DFT results

tetragonal Zr3CoRu2 (P4/mmm, no. 123)
functional: DFT (r2SCAN)
PDOS(EF) of zirconium 4d orbitals per eV per atom of Zr: 0.48
PDOS(EF) of cobalt 3d orbitals per eV per atom of Co: 0.29
PDOS(EF) of ruthenium 4d orbitals per eV per atom of Ru: 0.20